Computed values

We ran DD-PBE0 on r2SCAN geometries on interstitial Ru in amorphous SiOCN containing 11% H (q = 0 e, averaged over the simulation cells) (remark: not checked against measurements; the glass is a bond-switching model; an electronic state is unsure; a lower path may be missing) and found that its activation barrier for moving 10 Å from the ground-state site is 2.86 eV. We ran HSE06 + one-dimensional multiphonon theory on substitutional Fe on the Si site in β-silicon nitride (net spin moment: 5 μB for charge -1, 4 μB for charge -2) (remark: other routes probably dominate; such values missed their lab check badly, and real capture can be far faster) and found that its direct nonradiative multiphonon electron capture cross section at T = 300 K, initial charge state -1 is 1e-22 cm², its direct nonradiative multiphonon electron capture cross section at T = 150 K, initial charge state -1 is 1.2e-23 cm², its direct nonradiative multiphonon electron capture cross section at T = 450 K, initial charge state -1 is 4.2e-22 cm², its direct multiphonon rate coefficient for electron capture at T = 300 K into the defect with initial charge q = -1 is 1.4e-15 cm³/s and its activation energy of the electron capture cross-section near 300 K, charge state -1 is 0.08 eV. We ran r2SCAN+rVV10 on a free-standing Hf0.5Zr0.5O2 slab (parent phase: tetragonal P42/nmc, orientation: (110), cation layers: 6) (Miller indices referred to a 3.6 × 3.6 × 5.2 Å cell, alternating Hf and Zr planes, under -1.5% biaxial strain, clean surfaces) (remark: not checked against measurements) and found that its in-plane normal stress of the equally strained bulk along the 4.99 Å lattice vector (positive in tension) is -8.43 GPa, its in-plane stress σ orthogonal to the 4.99 Å cell vector (bulk reference at the same strain, + tensile, − compressive) is -6.26 GPa and its bulk shear stress magnitude τ at the same strain (in-plane, along the 4.99 Å cell edge) is 0.00 GPa. We ran PBE0-D3(BJ)//ωB97X-D3(BJ) on I⁻ formation via the gas-phase ion-pair process CaI + e → I⁻ + Ca⁺ + e (remark: not checked against measurements) and found that its 0 K thermochemical threshold energy is 6.00 eV. When the gas-phase dissociative electron attachment e⁻ + Ta(NtBu)(NEt2)2 → Ta(NtBu)(NEt2)⁻ + NEt2 is calculated with PBE0-D3(BJ)//ωB97X-D3(BJ) (remark: not checked against measurements), the 0 K thermochemical threshold energy is 3.34 eV. We ran r2SCAN+rVV10 on a full inhibitor layer of aniline (bound by aniline + OH* → C6H6N* + H2O) on amorphous SiO2 with 4.1 OH per nm² (1.45 nm² cell, 3.4 molecules per nm²) (remark: one patch of a glass that a learned potential made; the full layer is unfavourable at 200 °C and 100 Pa; the slab has a lower form; this layer may not form) and found that its largest pinhole diameter after desorption of the least strongly bound molecule is 4.3 angstrom, its fractional surface coverage by the molecules' van der Waals spheres is 0.81, its maximum gap diameter, d_max is 3.2 angstrom and its mean top-atom height of the adsorbed molecules above the surface is 3.9 angstrom. We ran optB88-vdW//rev-vdW-DF2 on the elementary step CCCHCO* + * → CHCO* + C2* on Mo(110) (remark: not checked against measurements) and found that its reaction energy E_rxn, non-interacting separate adsorbates is -0.63 eV. We ran DD-PBE0 on HSE06 geometries on an Al vacancy in aluminum nitride (charge -1, spin 1, about Cs symmetry, nucleus: Al with 4 N at 1.87 to 1.89 Å, 1.87 Å from the atom with the most spin, mean of 2 alike) (remark: the isotropic part lacks core polarization) and found that its a_iso(²⁷Al) is -14.2 MHz and its b(²⁷Al) = (A∥ − A_iso)/2 is 0.58 MHz. We ran HSE06 on r2SCAN geometries on an O atom (bonded to 1 In and 3 Zn at 1.92 to 2.05 Å) in amorphous In-Ga-Zn oxide (In:Ga:Zn = 2:1:2) (defect-free, quenched sample 1) (remark: such values missed their lab check; a learned potential made the glass) and found that its ¹⁷O C_Q is 1.63 MHz. When the initial uptake of methylsilane with no inhibitor on bare Si0.5Ge0.5(100), with buckled dimers (p(2×2)) versus amorphous SiO2 with 4.1 OH per nm² (p_precursor = 10 Pa) is calculated with transition-state theory on r2SCAN+rVV10 (no better than guessing on published processes) (remark: this method missed its lab check on sticking probabilities; first steps on ideal surfaces, not a film's selectivity; one patch of a glass that a learned potential made; the limits are for a further step that takes 1 s or no time; the slab has a lower form; this approach missed its lab check on selectivity), the lower bound on log10 of the ratio of the uptake rate on bare SiGe to that on SiO2 at 500 °C is 6.8, the lower bound on log10 of the ratio of the uptake rate on bare SiGe to that on SiO2 at 600 °C is 4.7, the upper bound on the difference in log10 uptake rate at 500 °C (bare SiGe minus SiO2) is 8.1 and the upper bound on the difference in log10 uptake rate at 600 °C (bare SiGe minus SiO2) is 7.3. When a neutral Se atom interacting with a neutral Bi atom in vacuum (lowest-lying electronic state obtained) is calculated with scalar-relativistic r2SCAN, the energy gap between the two lowest electronic configurations found at 0.9 Å is 0.84 eV. We ran a collision-limit estimate on ωB97M-V//PBE0-D3(BJ) on the gas-phase reaction In(NMe2)2(OiPr) → In(NMe2)2 + OiPr (remark: not checked against measurements) and found that its upper limit of log10 k∞ (k∞ in s⁻¹) at 200 °C is -14.5, its upper limit of log10 k∞ (k∞ in s⁻¹) at 300 °C is -8.5 and its upper limit of log10 k∞ (k∞ in s⁻¹) at 400 °C is -4.2. We ran scalar-relativistic PBE0 on an isolated pair of neutral Ne and S atoms (lowest electronic state found, classical scattering by the repulsive part of the potential, by centre-of-mass energy) (remark: not checked against measurements) and found that its transport cross section at 100 eV is 2.22 Å², its transport cross section at 300 eV is 1.29 Å², its transport cross section at 1000 eV is 0.574 Å² and its transport cross section at 3000 eV is 0.228 Å². When a Zn atom (bonded to 5 O; 2.69 Å from the defect) at interstitial H (charge +1; as a hydroxyl; nearest metals In at 2.4 Å, In at 2.6 Å, Ga at 2.6 Å, Ga at 2.6 Å and Zn at 2.7 Å) in amorphous indium gallium zinc oxide with an atomic ratio of In:Ga:Zn = 3:2:1 is calculated with r2SCAN (remark: such values missed their lab check; a learned potential made the glass), the ⁶⁷Zn quadrupolar coupling constant C_Q is 19.4 MHz and the electric field gradient asymmetry parameter is 0.60. When the gas-phase EI fragmentation pathway NOI + e⁻ → NO + I⁺ + 2e⁻ is calculated with B2GP-PLYP-D3(BJ)//ωB97X-D3(BJ) (remark: not checked against measurements), the 0 K thermochemical threshold energy is 10.82 eV. When substitutional F on the As site in gallium arsenide (off-centre F configuration, q = +2, n_def = 1 × 10^20 cm^-3, phonon–electron scattering omitted) is calculated with HSE06 (partly with r2SCAN force constants) + T-matrix and Boltzmann transport (remark: the same calculation in r2SCAN missed its lab check on dopants that give free carriers; the defect's scattering is probably a little low), the κ_lat at 300 K with the defect modeled as a pure force-constant perturbation is 18.2 W/m·K.